Calculated properties

Crystal & System & Method & Remark & Result \\
\hline
2H-aluminum nitride & complex of a germanium dopant on an aluminum site and a lithium dopant on an aluminum site (GeAl–LiAl), charge +1, spin 1, about C1 symmetry, nucleus: Al with 4 N at 1.86 to 1.89 Å, 1.89 Å from the atom with the most spin & r2SCAN on HSE06 geometries & the ground state is unsure; the sign means little, as η is near 1 & quadrupole coupling eQVzz/h of ²⁷Al 3.57 MHz \\
corundum (alumina) & niobium dopant on an aluminum site (NbAl), charge 0, spin 1, about C3 symmetry, nucleus: Al with 6 O at 1.84 to 2.00 Å, 3.49 Å from the atom with the most spin, mean of 3 alike & r2SCAN on HSE06 geometries & - & quadrupole coupling eQVzz/h of ²⁷Al -4.78 MHz; net spin on the atom (in its Voronoi cell) 0.004 electrons \\